Calculated properties

orthorhombic K2Li3AlSe4 (C222, no. 21) by PBE => formation energy per atom -1.25 eV atom⁻¹
BaTiS3 (Pm-3m) by r2SCAN+rVV10 => formation energy per atom -1.93 eV atom⁻¹
cubic Rb2NiVCl6 (Fm-3m, no. 225) by r2SCAN+rVV10 => formation energy per atom -1.79 eV atom⁻¹
rhombohedral Li5Zr4N7 (R3m, no. 160) by r2SCAN => formation energy per atom -1.41 eV atom⁻¹